DFT results

With RPBE-D3//r²SCAN+rVV10, we obtain for TiCl4 adsorbate on the clean (110) face of rutile-structured SnO2 (intact molecule, surface coverage 0.78 nm^-2) (remark: not checked against measurements; partly dissociated, with a bond stretched by over 18%; depends on the slab's thickness; at best metastable, as a reacted form is lower in r2SCAN+rVV10) an adsorption energy (negative if bound) of -1.44 eV. Calculations on cyclo[C(CH2CH3)CH2CH2CHCHCH]* on Mo(111) with optB88-vdW//rev-vdW-DF2 (remark: the same calculation in rev-vdW-DF2 missed its lab check) yield an adsorption energy (negative if bound) of -2.48 eV and a formation energy (against CH4(g) and H2(g)) of 5.10 eV. Calculations on HCOOH on amorphous Al2O3 with 7.2 OH/nm² (intact molecule, surface coverage 0.90 nm^-2) with ωB97M-V//r²SCAN+rVV10 (remark: not checked against measurements; one small patch, and a learned potential made the glass; the surface is metastable, as it has a lower form; at best metastable, as a reacted form is lower in r2SCAN+rVV10) yield an adsorption energy (negative if bound) of -1.21 eV. Calculations on HiPr-amd adsorbed on Al-terminated θ-CuAl2(001) (HiPr-amd: N,N'-diisopropylacetamidine) with rev-vdW-DF2 (remark: this method missed its lab check) yield an adsorption energy (negative if bound) of -1.85 eV and a formation energy (against CH4(g), NH3(g) and H2(g)) of 4.84 eV. With ωB97M-V//r²SCAN+rVV10, we obtain for BuPO3H2 adsorbed on Si(100)-(2×1), with one H on each dimer atom (coverage 0.42 per nm², intact) (remark: not checked against measurements) an adsorption energy (negative if bound) of -0.80 eV. Calculations on N2H4 on an initially clean (111) surface of Cu2O (intact molecule, surface coverage 0.81 nm^-2) with ωB97M-V//r²SCAN+rVV10 yield an adsorption energy (negative if bound) of -1.89 eV. Calculations on N2H4 precursor or reactant on a dried a-SiO2 film surface with strained, exposed Si and 1.4 free OH/nm² (intact molecule, surface coverage 0.69 nm^-2) with r²SCAN+rVV10 (remark: this method missed its lab check; one small patch, and a learned potential made the glass; the surface is metastable, as it has a lower form) yield an adsorption energy (negative if bound) of -1.81 eV. With optB88-vdW//rev-vdW-DF2, we obtain for Al(CH3)I2 adsorbed on the Cu(111) surface (remark: the same calculation in rev-vdW-DF2 missed its lab check) an adsorption energy (negative if bound) of -2.20 eV and a formation energy (against Al(s), CH4(g), HI(g) and H2(g)) of -3.71 eV. With rev-vdW-DF2, we obtain for WCl5/O-terminated TiN(111), O filling the next N layer, one in three O bearing H (intact molecule, surface coverage 1.08 nm^-2) (remark: not checked against measurements; an idealized termination) an adsorption energy (negative if bound) of -1.09 eV. Calculations on Rh(acac)3 adsorbed on Rh(111) precovered with 1.3 acac per nm² (1.57 nm² cell, acac: acetylacetonate) with optB88-vdW//rev-vdW-DF2 (remark: the same calculation in rev-vdW-DF2 missed its lab check on clean surfaces) yield an adsorption energy (negative if bound) of -2.05 eV and a change in adsorption energy from the clean surface (positive if weaker) of 0.46 eV. With rev-vdW-DF2//r²SCAN+rVV10, we obtain for O2 on fluorinated anatase TiO2(101) (5.2 terminal and 5.2 bridging F per nm²) (intact molecule, surface coverage 0.86 nm^-2) (remark: not checked against measurements) an adsorption energy (negative if bound) of -0.09 eV. Calculations on CH3C(O)NCH2 adsorbed on the Ru(10-15) surface with optB88-vdW//rev-vdW-DF2 (remark: the same calculation in rev-vdW-DF2 missed its lab check) yield an adsorption energy (negative if bound) of -3.20 eV and a formation energy (against CH4(g), NH3(g), H2O(g) and H2(g)) of 1.62 eV.